Task: estimate the optB88-vdW result for Ru (+0.5% biaxial strain in the (0001) plane).
Answer: density of states within about 0.2 eV of the Fermi energy 0.832 states/eV per atom, Fermi-surface average of v_F 6.675 10⁵ m/s, E_strained − E_unstrained 1.396 meV per atom and average in-plane normal stress (+ tensile, − compressive) 3.007 GPa

Task: estimate the vdW-DF-C09 result for rhombohedral VSiCSn (R3m).
Answer: density of states within about 0.2 eV of the Fermi energy 0.688 states/eV per atom, Fermi-surface average of v_F 2.269 10⁵ m/s, degree of spin polarisation around E_F 46.28 % and largest atomic spin magnetic moment 1.403 μB

Q: What does TPSS give for Sr2TiNbO6 (P4/mmm)?
A: The density of states within about 0.2 eV of the Fermi energy is 0.195 states/eV per atom.

Task: estimate the PBEsol result for tetragonal PdIn3 (I4/mmm).
Answer: density of states within about 0.2 eV of the Fermi energy 0.403 states/eV per atom and Fermi-surface average of v_F 10.07 10⁵ m/s